Computed values

We ran r2SCAN+rVV10 on HgZn2Se3 (space group Cc) and found that its root-mean-square displacement of mercury atoms along a at 298 K is 0.160 Å, its u_rms(Hg) along b at 298 K is 0.162 Å, its r.m.s. amplitude of thermal vibration of Hg along the c-axis at T = 298 K is 0.169 Å, its root-mean-square displacement of zinc atoms along a at 298 K is 0.124 Å, its u_rms(Zn) along b at 298 K is 0.122 Å and its r.m.s. amplitude of thermal vibration of Zn along the c-axis at T = 298 K is 0.123 Å.